Calculated properties

Crystal  Space group  Theory  Remark  Formation energy referenced to the Cm phases of SrSnS2 and SrSnSe2 [meV per atom]
monoclinic Sr2Sn2SeS3  Cm, #8  AM05  doubtful: it includes the strain energy of another functional's geometry  -5.001